According to LDA, CsRbCdPb (Ama2) (remark: doubtful: it includes the strain energy of another functional's geometry) has a ΔH$_{mix}$ relative to Cs$_2$CdPb (Cmcm) and Rb$_2$CdPb (Cmcm) of 2.461 meV per atom. At the HSE level, monoclinic CsRb$_3$Cd$_2$Pb$_2$ (Pm) shows a ΔH$_{mix}$ relative to Cs$_2$CdPb (Cmcm) and Rb$_2$CdPb (Cmcm) of 2.387 meV per atom.